formula & symmetry & system & functional & remark & result & observed \\
\hline
NaGaSTe & Cc & - & r²SCAN & - & bulk modulus B_0 29 GPa & - \\
Cd3S2Se & Pmn2_1 & - & GGA-PBEsol & - & atomic volume 25.8 Å³ per atom & - \\
LaZrAu2Ge2 & P-3m1 & - & GGA-PBEsol & - & wavenumber of the lowest-lying optical phonon at the Brillouin zone centre (negative if imaginary) -32.82 1/cm & - \\
VPd3Au2 & Cmmm & - & PBEsol+SOC & not the ground state & density of states within about 0.2 eV of the Fermi energy 0.969 states/eV per atom; maximum local spin moment 1.445 Bohr magnetons; maximum absolute m_orb over all atomic sites 0.043 Bohr magnetons & - \\
Cu2GaAlO4 & I-4 & - & r²SCAN & - & max. Γ phonon freq. (computed cell) 740.6 1/cm & - \\
Cs2SeCl4Br2 & I4/mmm & biaxial ε_∥ = -1.5%, (001) plane & GGA-PBEsol & without LO-TO splitting & highest phonon wavenumber at q = 0 (without LO–TO splitting) 263 1/cm & - \\
SnSi3 & P-6m2 & -0.5% uniaxial strain along [0001] & PET-OMat-S (machine-learned potential) & - & atomic volume 23.9 Å³ per atom & - \\
double perovskite MgLa2TiO6 & - & - & r²SCAN & - & formation enthalpy -3.57 eV per atom & - \\
Ti6Cd2Cu & Fmmm & +1.5% axial strain in the [010] direction & HSE & - & density of states within about 0.2 eV of the Fermi energy 0.363 states/eV per atom & - \\
wurtzite cadmium(II) oxide & - & +2% axial strain in the [1-100] direction & MACE-MPA-0 (machine-learned potential) & - & strain-induced change in total energy 1.129 meV/atom; σ (uniaxial, tension positive) 1.084 GPa & - \\
β-cristobalite-type germanium oxide & I-42d & - & GGA-PBEsol & - & calculated min. direct gap 4.038 eV & GeO2 (rutile, P42/mnm): band gap 4.68 eV \\
Ta3Ga2 & P4/mbm & - & DFT-LDA & - & density of states within about 0.2 eV of the Fermi energy 0.319 states/eV per atom & - \\
B3N2P & I-4m2 & under an applied pressure of 6 GPa & r²SCAN & - & wavenumber of the lowest-lying optical phonon at the Brillouin zone centre (negative if imaginary) 369.3 1/cm & - \\
CoPd8 & I4/mmm & - & r²SCAN & - & atomic volume 14.6 Å³ per atom & - \\
Pt2P3N & P2_1 & -3% axial strain in the [010] direction & MACE-MPA-0 (machine-learned potential) & - & wavenumber of the lowest-lying optical phonon at the Brillouin zone centre (negative if imaginary) 91.76 1/cm & - \\
corundum vanadium trioxide & R-3c & biaxial ε_∥ = -1%, (10-10) plane & HSE & - & maximum local spin moment 1.661 Bohr magnetons & unstrained V2O3 (R-3c): ordered moment 1.2 μB (for V) \\